Computed values

When Hf2Pd3Ag in P4mm (+1% uniaxial strain along [001]) is calculated with PET-OMat-S (machine-learned potential) (remark: without LO-TO splitting), the maximum zone-center phonon frequency (no LO-TO splitting) is 174 cm^-1.